Formula & Space group & Case & Method & Remark & Result \\
\hline
normal spinel magnesium orthotitanate & Fd-3m & - & r2SCAN+U & with a line 92% as strong at 650 cm⁻¹ & position of the strongest IR band 388 cm-1 \\
BiCo2Y5 & I4/mcm & - & DFT-PBEsol & - & density 6.70 g/cm^3; DOS(EF) 1.15 per eV per atom \\
Ba4CaSb3O12 & Im-3m & - & r2SCAN, from the optical spectrum & - & intraband plasma energy ħω_p 2.09 eV \\
AsO4SbZn (110) surface & Pbam & - & r2SCAN+rVV10 & - & γ_surf 0.45 J m-2 \\
Cs4TeI2 & Cmmm & - & DD-r2SCANH with spin-orbit coupling & - & calculated bandgap 3.29 eV \\
zinc-blende Ge0.5Si0.5 & - & - & DFT-r2SCAN & - & net magnetic moment μ 0.00 μB/atom \\
InGaP2 & Pmc21 & - & r2SCAN+rVV10 & - & density 4.52 g/cm^3; ΔE vs. competing phases 26 meV per atom; cohesive energy 3.60 eV per atom \\
Be13Cd4Te20Zn3 & P-4m2 & temperature: 300 & r2SCAN+rVV10 & - & four-phonon scattering fraction for heat-carrying modes at room temperature from the Boltzmann transport equation with r2SCAN 12.8 %; Λ at κ_cum/κL = 0.5 (r2SCAN phonon BTE, 300 K) 46.6 nm \\
ordered MoGa0.75Al4.25 & P321 & spin-orbit: if heavy & phonons alone in r2SCAN, at 300 K & - & phonon-limited electrical resistivity at room temperature 13.54 μΩ·cm; electron MFP at room temperature (r²SCAN, incl. SOC correction if any) 19.1 nm \\
CdSb2SrZn & P3m1 & - & Meep, on r2SCAN with the gap of HSE06 & - & wire grid polarizer contrast ratio at 365 nm 49.9 dB; wire grid polarizer transmission (365 nm) 59 % \\
Mn2TiO6 & P-31m & - & r2SCAN+U & - & average linear thermal expansivity at room temperature from a full QHA calculation with r2SCAN+U 6.3 ppm/K; absolute ratio of negative- to positive-Grüneisen mode contributions to thermal expansion at room temperature, calculated with r²SCAN+U 0.00 %; κL/CLTE ratio at room temperature calculated with r2SCAN+U 2.63 MW/m \\
GaNi2Si2 & P63/mmc & - & DFT-r2SCAN & - & net magnetic moment μ 0.00 μB/atom \\